First-principles data

When a surface Al atom (bonded to 6 Ni and 2 Al, and to N of the adsorbate; 0.3 Å above the adsorbate-free surface's top heavy atom; one of 2 alike) beside intact adsorbed SiMe2(NMe2)2 on clean (110)-oriented NiAl surface (coverage 1.08 per nm²) is calculated with RPBE ΔSCF on r2SCAN+rVV10 geometries (remark: its lab check passed, but had no case like this), the Al 2p3/2 chemical shift referenced to the substrate's own Al 2p3/2 line is 0.26 eV.
We ran LAK on r2SCAN geometries on an O atom (bonded to 2 In and 1 Ga; 3.59 Å from the defect) at an O vacancy (charge 0; the missing O was bonded to 2 In and 1 Ga; nearest metals Ga at 1.6 Å, In at 1.7 Å, In at 2.2 Å, Zn at 2.7 Å and Ga at 2.7 Å) in amorphous In-Ga-Zn-O (In:Ga:Zn = 1:3:2) (remark: such values missed their lab check; a learned potential made the glass) and found that its ¹⁷O QCC (C_Q) is 4.98 MHz.
We ran PBEsol on HSE06 geometries on interstitial Co in monoclinic HfO2 [P21/c] (charge 0, spin 1/2, about C1 symmetry, nucleus: Hf with 7 O at 2.06 to 2.28 Å and 1 Co at 2.71 Å, 2.71 Å from the atom with the most spin) (remark: hardly checked against measurements for such a metal; the orbital term is left out, and may be large; the isotropic part lacks core polarization) and found that its isotropic hyperfine coupling constant of ¹⁷⁷Hf is -3.85 MHz and its b(¹⁷⁷Hf) in A∥ = a + 2b is -1.48 MHz.
We ran r2SCAN+rVV10//rev-vdW-DF2 on solid C13H36Si4 (SMILES C[Si](C)(C)C([Si](C)(C)C)([Si](C)(C)C)[Si](C)(C)C) (molecular crystal, space group P213, 4 formula units per primitive cell) (remark: the same calculation in rev-vdW-DF2 missed its lab check on differences between like compounds) and found that its E_sub (no ZPE or thermal corrections) is 108.1 kJ mol⁻¹ and its molar enthalpy of sublimation at T = 298 K is 103.3 kJ mol⁻¹.